bare (100) face of TiN, C atom (in C2H6N; bonded to 3 H and N; C-N 1.45 Å) of the adsorbed product of the step Hf(NMe2)3* → Hf(NMe2)2* + NMe2* (earlier: Hf(NMe2)4 dissociates at its bond to NMe2), θ = 0.86 nm⁻²; r²SCAN on r²SCAN+rVV10 geometries (remark: the program warned about the relaxation's electronic state; the product may have lower forms); Bader charge of C (ground state): 0.50 e
Al(CH3CH(CH2)CH3)3 adsorbed on Al/Sc-terminated Al3Sc(111) precovered with 3.4 N(CH3)2 per nm², A = 2.03 nm²; RPBE//rev-vdW-DF2 (remark: the same calculation in rev-vdW-DF2 missed its lab check on clean surfaces); adsorption energy (negative if bound): 0.47 eV
initially bare Ge(100), with buckled dimers (p(2×2)), then modified (added Br: 3.1 per nm²), recoil ejection of Br from the surface, kick along the outward normal to the Br atom, which has 1 Br-Ge bond to the surface and is outermost, 1.28 nm² cell at 0 K; DFT (r2SCAN) (remark: Bader's method divides the host's own bonds unreliably); mean Bader charge of the Ge bonded to it (before the kick): 0.38 e
amorphous phase of In-Ga-Zn-O with 1:4:1 cation stoichiometry, O atom (bonded to 1 In, 2 Ga and 1 Zn; to 2 Ga and 1 Zn without the defect; 3.52 Å from the defect) at an O vacancy holding two H (charge +2; as one H on metal and a hydroxyl; the missing O was bonded to 2 Ga and 1 Zn; nearest metals Ga at 1.8 Å, Ga at 1.9 Å, Zn at 2.6 Å, Ga at 2.9 Å and Ga at 3.7 Å); DFT (r2SCAN) (remark: such values missed their lab check; a learned potential made the glass; the sign means little, as η is near 1); quadrupole coupling C_Q of ¹⁷O: 4.03 MHz; field-gradient asymmetry η: 1
bare α-quartz SiO2(0001) surface, its dangling bonds closed by Si–O–Si bridges, with HCl added (0.7 per nm²), recoil ejection of Cl from the surface, momentum imparted along the outward normal to the topmost atom, Cl, held to the surface by 1 Cl-Si bond, 1.44 nm² surface cell at 0 K; r²SCAN molecular dynamics (remark: not checked against measurements; from the kinematics of one elastic head-on hit from behind, so not a sputtering threshold); minimum He ion energy to give the threshold recoil: 16.4 eV; minimum Ne ion energy to give the threshold recoil: 6.47 eV; minimum Ar ion energy to give the threshold recoil: 6.01 eV; minimum Kr ion energy to give the threshold recoil: 7.16 eV; minimum Xe ion energy to give the threshold recoil: 8.94 eV; minimum electron energy to give the threshold recoil: 89.0 keV
wurtzite GaN (space group P63mc), Ge on Ga's site next to interstitial N, charge +1, spin 1/2, about C1 symmetry, nucleus: Ga with 4 N at 1.93 to 1.95 Å, 4.54 Å from the atom with the most spin; DD-PBE0 on HSE06 geometries (remark: the isotropic part lacks core polarization); isotropic ⁶⁹Ga hyperfine coupling a: 16.0 MHz; axial ⁶⁹Ga hyperfine coupling b (A∥ = a + 2b): 2.40 MHz
gaseous SiF3(OtBu), name: (tert-butoxy)trifluorosilane; G0W0@ωB97X-D3(BJ)//ωB97X-D3(BJ); binding energy of occupied level 13 (counted from the highest, with levels of like energy grouped): 17.3 eV; binding energy of occupied level 14 (counted from the highest, with levels of like energy grouped): 18.2 eV; binding energy of occupied level 15 (counted from the highest, with levels of like energy grouped): 19.4 eV
silyl-transfer reaction MoO2I2 + Si2Cl6 → MoO2(SiCl3)I + SiCl3I in the gas phase; ωB97M-V//ωB97X-D3(BJ) (remark: not checked against measurements; a species has a lower, rearranged form); reaction enthalpy at 298 K: 38.9 kJ/mol; Gibbs energy of reaction at 100 °C and 1 bar: 33.0 kJ/mol; Gibbs energy of reaction at 200 °C and 1 bar: 31.5 kJ/mol; Gibbs energy of reaction at 300 °C and 1 bar: 30.0 kJ/mol; Gibbs energy of reaction at 400 °C and 1 bar: 28.6 kJ/mol
product complex of the gas-phase ligand exchange Pt(CH3)2(cod) + SiCl4 → Pt(CH3)(cod)Cl + SiCl3CH3, singlet; cod: 1,5-cyclooctadiene; ωB97X-D3(BJ); Si-C distance (bond that the reaction forms): 1.83 Å; Si-C Mayer bond order (bond that the reaction forms): 1.21
amorphous In-Ga mixed oxide with a molar In-to-Ga ratio of 1:1, In atom (bonded to 4 O; to 5 O without the defect; 2.33 Å from the defect) at an O vacancy (charge 0; the missing O was bonded to 3 In and 1 Ga; nearest metals Ga at 1.6 Å, In at 2.1 Å, In at 2.3 Å, In at 2.6 Å and In at 3.2 Å); HSE06 on r²SCAN geometries (remark: such values missed their lab check, which had only other elements; a learned potential made the glass); quadrupole coupling C_Q of ¹¹⁵In: 220 MHz
amorphous In-Ga-Zn oxide (In:Ga:Zn = 1:3:6), Zn atom (bonded to 4 O; 3.11 Å from the defect) at an O vacancy holding one H (charge -1; as H on metal; the missing O was bonded to 3 In and 1 Zn; nearest metals In at 2.1 Å, Zn at 2.3 Å, In at 2.4 Å, In at 2.4 Å and In at 3.1 Å); DFT (r2SCAN) (remark: such values missed their lab check; a learned potential made the glass; it may ionize in a larger cell; metals trap two of the electrons, and in HSE06 such forms are almost never as stable as charge +1); quadrupole coupling C_Q of ⁶⁷Zn: 23.0 MHz; field-gradient asymmetry η: 0.08
antiferrodistortive TiSrO3, Ti-site Zn (Zn_Ti), total magnetization (μB): 0 for q = 0, 1 for q = -1; HISS (remark: one charge is never the lowest (negative U); one vibration describes it poorly; depends on the cell's size; may include a distortion of the host itself; from an extrapolated curve; such values missed their lab check); Huang Rhys factor (charge 0, from the geometry of charge -1): 61; Huang Rhys factor (charge -1, from the geometry of charge 0): 160
initially bare cubic TaN(100), then modified (added O: 2.6 per nm²), recoil ejection of O from the surface, PKA: outermost O with 1 O–Ta bond to the surface, E_PKA = 9.244 eV, direction: outward normal, cell: 0.77 nm², temperature: 0 K, one trajectory; r²SCAN molecular dynamics; greatest force pulling the O back: 7.85 eV/Å; rise of the O at the greatest force: 0.44 Å; angle of its flight from the normal (as the O comes clear): 2 degrees; kinetic energy of its lateral motion (as the O comes clear): 0.00 eV; kinetic energy of the slab (as the O comes clear): 0.09 eV; largest displacement in the slab (as the O comes clear): 0.17 Å
cubic diamond (C), complex formed by a substitutional O atom and a substitutional O atom (O_C–O_C), charge -1, spin 1/2, about Cs symmetry, nucleus: C with 4 C at 1.48 to 1.55 Å, 1.48 Å from the atom with the most spin, mean of 2 alike; hybrid DFT (HSE06); principal ¹³C hyperfine value (smallest in size): -25.4 MHz; principal ¹³C hyperfine value (middle in size): -28.4 MHz; principal ¹³C hyperfine value (largest in size): -29.2 MHz; core-polarization part of the isotropic ¹³C hyperfine coupling: 3.47 MHz
amorphous InGaZnO4, reaction Zn-O + H2 → Zn-H + H-O of one molecule with one Zn-O bond, at the bond with the lowest transition state found; PBE0-D3(BJ) on r²SCAN+rVV10 geometries (remark: barely checked against measurements; a learned potential made the glass; probably about 0.2 eV too low, to judge by coupled cluster on molecules; the search is unsure in glasses with a metal; reducing the cations instead may be far more favourable); activation barrier (from the molecule's lowest state beside the bond): 1.02 eV
HfZrO4 (space group Pc), C on O's site next to C on O's site, polar orthorhombic phase, Hf and Zr in alternate (001) planes, charge +4, at a 4-fold site of O, C1 symmetry; PBEsol at r²SCAN's lattice (remark: the structure may be metastable in r2SCAN); bond length C-C (at the defect): 1.354 Å
a free-standing (111) film of 6 cation layers cut from monoclinic (P21/c) HfO2, bare, doped with 2 Gd for Hf and 1 O vacancy per 49 Å² cell, dopants in the second cation layer; r²SCAN+rVV10 (remark: this method missed its lab check); segregation energy from the film's middle (negative if favorable): -0.608 eV per Gd
Si, complex formed by a substitutional S atom and a substitutional S atom (S_Si–S_Si), charge +1, spin 1/2, about D3d symmetry, nucleus: Si with 4 Si at 2.35 to 2.37 Å, 2.36 Å from the atom with the most spin, mean of 12 alike; r²SCAN on HSE06 geometries (remark: probably depends on the cell's size; sensitive to the k-mesh; the isotropic part lacks core polarization); isotropic ²⁹Si hyperfine coupling a: 3.77 MHz; axial ²⁹Si hyperfine coupling b (A∥ = a + 2b): -0.41 MHz
single Ti adatom at a triangular-microfacet step edge (B step) on the (111) face of Ir; transition-state theory on PBEsol with r²SCAN+rVV10's prefactor (remark: the same calculation in r2SCAN+rVV10 missed its lab check on barriers); rate per path of hopping along the step's foot (25 °C): 1.9e+06 s⁻¹; rate per path of hopping along the step's foot (100 °C): 3.1e+07 s⁻¹; rate per path of hopping along the step's foot (250 °C): 7.6e+08 s⁻¹; rate per path of hopping along the step's foot (400 °C): 4.4e+09 s⁻¹
hydroxylated α-Al2O3(0001), with 15.3 bridging OH per nm², C atom (in C10H14IrO4; bonded to H and 2 C; C-C 1.40 to 1.42 Å) of the adsorbed product of the step O-H* + Ir(acac)3 → O-Ir(acac)2* + Hacac, coverage 0.73 per nm²; r²SCAN ΔSCF on r²SCAN+rVV10 geometries (remark: its lab check passed, but had no case like this; the product may have lower forms); core-level C 1s binding energy (from the vacuum level of the adsorbate-free surface, calibrated to one measured line): 287.61 eV
AlTi (space group P4/mmm, tetragonal), L1₀, uniaxial compressive stress along [110], all other stress components zero; DFT (r2SCAN); stiffness of the softest long-wavelength acoustic wave (at 12% compressive strain): 0.4 GPa
gaseous GeCl2Br2, name: dibromodichlorogermane; binary-encounter-Bethe (BEB) theory on G0W0 levels//ωB97X-D3(BJ) (remark: this method missed its lab check); peak total electron-impact ionization cross section: 17.7 Å²
vitreous Zr2Al2O7, reaction Zr-O + NH3 → Zr-NH2 + H-O of one molecule with one Zr-O bond, transition state, typical 2.17 Å bond, attacked Zr [7 O], leaving O [1 Al, 2 Zr, 97° and 107° to the bond]; r²SCAN+rVV10 (remark: a learned potential made the glass; other bonds change too; the attacked bond doesn't fully break); Bader charge of the attacked Zr: 2.67 e; Bader charge of the leaving O: -1.40 e; Bader charge of the molecule's N: -1.41 e; Bader charge of the transferred H: 0.59 e
vacant O site near the boundary between non-crystalline La2O3 and non-crystalline SiO2, a-La2O3 side, 1.5 Å from interface 2, site with 4 La nearest neighbors; hybrid DFT (HSE06) (remark: one site in one model); net spin moment (charge state +2): 0.00 μB; shortest distance across the vacancy, La-La (charge state +2): 3.76 Å